Crystal; System; Functional; Remark; ΔEf [BH3(g)/H2(g) reference] [eV]; Change in adsorption energy relative to the clean surface (positive = weaker binding) [eV]
BH adsorbed on Mo(110) precovered with 8.0 O per nm²; 1.12 nm² cell; rev-vdW-DF2; this method missed its lab check on clean surfaces; -1.22; 0.43